DFT results

[DSH] Pb4GeTe5 (I4/mmm): computed minimum direct band gap = 0.927 eV
[DFT-r2SCAN] ZnPbP2 (zinc lead phosphide) (P-4m2): computed band gap = 0.00 eV
[TASK] InSn3C3N (Pm): orientationally averaged effective hole mass (harmonic average) = 0.263 mₑ
[DFT-PBEsol] Ga3AlPAs3 (Pmm2), +1.5% uniaxial deformation along [010], cell otherwise fixed: E_strain = 2.131 meV per atom, uniaxial tensile stress (negative in compression) = 2.036 GPa
[DFT-HSE06] SnZnS2 (tin zinc sulfide) (R-3m): average volume per atom = 20.3 Å3/atom
[DFT-HSE06] hcp Au (P63/mmc): density of states within about 0.2 eV of the Fermi energy = 0.247 states/eV per atom, Fermi velocity averaged over the Fermi surface = 15.53 10⁵ m/s
[DFT-r2SCAN] Nb-Rh-Cu compound NbRh2Cu (P4/mmm): basal-plane ρλ = 21.36 10⁻¹⁶ Ω m², ρ × λ parallel to the c axis = 25.07 10⁻¹⁶ Ω m²
[r²SCAN-L] Pt-Al-Sn compound Pt4Al3Sn5 (P-43m) (remark: doubtful): density of states within about 0.4 eV of the Fermi energy = 0.260 states/eV per atom, alloy formation enthalpy from the Fm-3m parent compounds PtSn2 and PtAl2 = 15.15 meV per atom
[r²SCAN+D4] LaInO3 (R-3c): Γ-point frequency of the computational cell's topmost phonon branch = 654.2 cm⁻¹
[SOGGA11] Sc-Ta-Pt compound Sc2TaPt3 (Immm): formation enthalpy = -1.08 eV atom⁻¹
[PBEsol+DMFT] Zn2TiO4 (Pbam), on the lattice of Zn2HfO4: largest screened d-shell local moment in the paramagnetic phase = 0.013 μB, largest unscreened (instantaneous) d-shell local moment = 1.142 μB
[OFR2] Mg-Zr-Ru compound MgZrRu4 (F-43m), +3% biaxial (001) strain at constant perpendicular cell length: density of states within about 0.2 eV of the Fermi energy = 1.238 states/eV per atom, E_strain = 35.37 meV per atom, average in-plane stress (tensile positive) = 11.42 GPa